Calculated properties

[r²SCAN+rVV10] monoclinic Sn₂PbGeTe₄ (space group P2/m): energy above hull = 37 meV/atom, cohesive energy = 3.26 eV/atom, density = 6.88 g/cm³, formation energy with spin-orbit coupling = -0.215 eV/atom
[r²SCAN] monoclinic Al₄Y₂Ba₆O₁₅ (space group P2/c): nearest neighbours (Al–O) = 1.73 Å, nearest neighbours (Y–O) = 2.22 Å, nearest neighbours (Ba–O) = 2.50 Å
[r²SCAN] Y2Co3Ni (space group R-3m): volume = 15.5 Å³/atom
[r²SCAN] tetragonal GaVRu₂ (space group P4/mmm): electrons per atom (filled shells, Ru 4d) = 7.4, band centre from the Fermi level (filled shells, Ru 4d) = -3.12 eV, electrons per atom (filled shells, V 3d) = 3.7, band centre from the Fermi level (filled shells, V 3d) = -3.07 eV, electrons per atom (filled shells, Ga 4s) = 1.0, band centre from the Fermi level (filled shells, Ga 4s) = -7.96 eV
[r²SCAN] triclinic InCuNa₂F₈ (space group P1̄): mean electron effective mass = 13.00 m_e
[r²SCAN] YMgAu2Al2 (space group P-3m1) (remark: metallic, and in good metals electrons carry most of the heat): bulk over shear modulus = 2.17, longitudinal sound speed = 4.36 km/s, transverse sound speed = 2.33 km/s, mean sound speed = 2.60 km/s, Debye temperature = 288 K, minimum lattice thermal conductivity = 0.70 W/(m K)
[r²SCAN+rVV10] rhombohedral SnInBr₃ (space group R3̄): mean Bader charge (In) = 0.73 e, mean Bader charge (Sn) = 1.17 e, mean Bader charge (Br) = -0.63 e
[r²SCAN+rVV10] FrGaS2 (space group C2/c): mean electron effective mass = 0.31 m_e
[r²SCAN] tetragonal InZr₂ScC (space group P4/mmm): mean Bader charge (Sc) = 1.50 e, mean Bader charge (Zr) = 1.36 e, mean Bader charge (In) = -1.82 e, mean Bader charge (C) = -2.39 e
[r²SCAN shifted to the HSE06 gap] orthorhombic Pb₂O₃ (space group Pnma): refractive index at long wavelengths = 2.75, electronic permittivity = 7.59, refractive index at 589 nm = 2.85, birefringence at long wavelengths = 0.045, birefringence at 589 nm = 0.837, onset of direct absorption at 1 per μm = 1.32 eV
[r²SCAN] trigonal Sn₂Au₆Sr₃Si (space group P3̄m1): resistivity times mean free path along worst axis = 24.5 ×10⁻¹⁶ Ω m²
[r²SCAN+rVV10] triclinic CuTlRbBr₄ (space group P1̄): electron mass (at 2° from a) = 1.1 m_e, electron mass (at 4° from the normal to the ac plane) = 11 m_e, electron mass (at 6° from c) = 14 m_e
[r²SCAN] monoclinic Y₆C₂Te₃Se (space group C2/m): colour CIELAB (L*) = 63, colour CIELAB (a*) = 1, colour CIELAB (b*) = 5, colour CIELAB (C*) = 5
[r²SCAN+rVV10] tetragonal C₈H₂₄Ge₄MnN₂S₁₀ (space group I4̄): bulk modulus = 18 GPa
[r²SCAN] Hf2ZrTaFe8 (space group P3m1): sizes of spin moments (with spin-orbit coupling, Hf) = 0.55 μB, sizes of spin moments (with spin-orbit coupling, Zr) = 0.56 μB, sizes of spin moments (with spin-orbit coupling, Ta) = 0.70 μB, sizes of spin moments (with spin-orbit coupling, Fe) = 2.52 μB, net spin moment (with spin-orbit coupling) = 15.21 μB per formula unit
[r²SCAN] orthorhombic Ru₂MgY₂ (space group Immm): largest spin moment within a sphere = 0.42 μB